First-principles data

single silicon atom on a pristine suspended single-layer 1H-WS2 membrane, where it lands by r2SCAN+rVV10 (remark: within the noise) => 2nd highest harmonic vibrational frequency of the guest (sheet fixed) 72 cm⁻¹, harmonic wavenumber ν̃ of the 3rd highest guest mode (rigid sheet) 67 cm⁻¹
one Ar atom on free-standing graphene with a divacancy whose 4 rim atoms each carry one H, at the transition state for passing through by r2SCAN+rVV10 => highest harmonic wavenumber of the guest with the sheet frozen 379 cm⁻¹, 2nd highest harmonic vibrational frequency of the guest (sheet fixed) 286 cm⁻¹
one N atom on free-standing graphene with a six-atom hole (one ring) whose 6 rim atoms each carry one H, where it lands by r2SCAN+rVV10 => highest harmonic wavenumber of the guest with the sheet frozen 975 cm⁻¹, 2nd highest harmonic vibrational frequency of the guest (sheet fixed) 718 cm⁻¹, harmonic wavenumber ν̃ of the 3rd highest guest mode (rigid sheet) 360 cm⁻¹